Task: estimate the r2SCAN result for interstitial oxygen in amorphous InGaZnO<sub>4</sub> quenched at 270 K/ps (site that forms a peroxide in charge state 0, with one O bonded to Zn at 1.94 and 1.98 Å and the other to Zn at 1.93 Å and In at 2.15 Å) (remark: a learned potential made the glass; not checked against measurements, and a related check on crystals missed; the RPA puts such levels lower in energy; one site in one model).
Answer: (0/2-) thermodynamic transition level below the conduction band edge 0.58 eV

Q: What does HSE06-D3(BJ)//r²SCAN+rVV10 give for the etch step *HfF + HF(g) → *HfF-F + H (on 1 O) (HF splitting its H-F bond; once the site has reacted with 1 HF) on pristine amorphous HfO<sub>2</sub> surface (surface unit cell of 1.19 nm²) (remark: not checked against measurements; one patch of a glass that a learned potential made)?
A: The E<sub>a</sub> from the adsorbed state is 0.43 eV, the transition-state energy relative to the separated reactants is -0.09 eV and the activation energy of the reverse reaction is 0.28 eV.

Task: estimate the HSE06 ΔSCF on r²SCAN+rVV10 geometries result for a C atom (in C7H19HfN2O; bonded to 3 H and C; one of 2 alike) of the adsorbed product of the step O-Hf(NEtMe)3* + MeOH → O-Hf(NEtMe)2(OMe)* + HNEtMe (earlier: Hf(NEtMe)4 binds at O-H and loses NEtMe as HNEtMe) on SiO<sub>2</sub>(101) (α-cristobalite, single SiOH: 4.9 nm⁻²) (coverage = 0.61/nm2) (remark: not checked against measurements; the product may have lower forms).
Answer: C 1s core-level shift vs. C bound to 3 H and another C in gas-phase TEMAH -0.46 eV

Task: estimate the r2SCAN result for a pair of substitutional ruthenium atoms on the Cu sublattice of Cu (space group Fm-3m) (108-atom host supercell) (remark: not checked against measurements; the interaction reaches far, so further shells and periodic images may matter; only an order of magnitude, with no vibrational entropy).
Answer: equilibrium log₁₀[c<sub>pair</sub>/(c<sub>1</sub> c<sub>2</sub>)] in dilute solution at 100 °C (c<sub>1</sub> and c<sub>2</sub> for unpaired atoms, all concentrations per host atom) 5.0 and equilibrium log₁₀[c<sub>pair</sub>/(c<sub>1</sub> c<sub>2</sub>)] in dilute solution at 400 °C (c<sub>1</sub> and c<sub>2</sub> for unpaired atoms, all concentrations per host atom) 3.1